{"formula": "O-vacancy defect with 2 added F near the interface of amorphous HfO2 on amorphous SiO2, model 2", "case": "0.3 Å into the a-HfO2 from interface 1", "xc": "DFT-r2SCAN", "remark": "one site in one model; not checked against measurements", "energy released on binding 2 free F atoms at constant charge 0 [eV]": 11.55, "binding energy of 2 F relative to free atoms (positive = bound), with the Fermi level at the conduction band minimum of amorphous HfO2 [eV]": 11.55}
{"formula": "a regular As-As bond with added 2 F near the interface of Al2O3 on As-terminated In0.5Ga0.5As(001)", "case": "1.2 Å into the In0.5Ga0.5As from interface 2, the lower As-terminated (001) face of In0.5Ga0.5As against Al2O3", "xc": "DFT-HSE06", "remark": "one site in one model; a lower state of another sort isn't counted; includes a wider rearrangement of the stack; not checked against measurements", "energy released on binding 2 free F atoms at constant charge 0 [eV]": 8.76, "energy released on binding 2 free F atoms, EF = E_VBM of In0.5Ga0.5As [eV]": 8.76}
{"formula": "V_O carrying 2 extra F atoms near the Si4O5N2/Si(001) heterointerface", "case": "4.7 Å into the a-Si4O5N2 from interface 1", "xc": "DFT-HSE06", "remark": "one site in one model; its depth differs with its charge; not checked against measurements", "energy released on binding 2 free F atoms at constant charge 0 [eV]": 12.50, "binding energy relative to 2 atomic F (positive if bound), Fermi level at the center of the Si bandgap [eV]": 12.50, "binding energy of 2 F atoms with respect to free atoms, positive for bound, Fermi level at the Si conduction-band edge [eV]": 12.50}
{"formula": "V_As–2F complex near the Al2O3/Ga-terminated GaAs(001) interface", "case": "depth 1.7 Å in GaAs from interface 1, upper cation-terminated GaAs(001)/Al2O3 interface", "xc": "DFT-r2SCAN", "remark": "one site in one model; the defect moves or rebonds away from this site; not checked against measurements", "dissociation energy into 2 free F atoms, Fermi level at the CBM of GaAs [eV]": 10.07}